Simulation summary

With r2SCAN meta-GGA, we obtain for In4Ga2As3PSb2 (P1, triclinic) a highest Gamma-point phonon wavenumber of the calculated cell of 332.9 cm⁻¹ and an energy of mixing ΔE_mix (reference states: In2GaAs2Sb and In2GaP2Sb, both in space group Cm) of -1.251 meV atom⁻¹.
With rVV10, we obtain for Sb4Se3 (R-3m, rhombohedral) (under 1 GPa pressure) a lowest ω_opt(Γ) (< 0 if imaginary) of 32.77 cm⁻¹.